| formula | space group | functional | formation energy per atom [eV atom⁻¹] |
|---|---|---|---|
| monoclinic Sb2SeS2 | P2_1/m, #11 | r2SCAN+rVV10 | -0.3 |
| BaAl2Ge2 | Pnma | r2SCAN+rVV10 | -0.5 |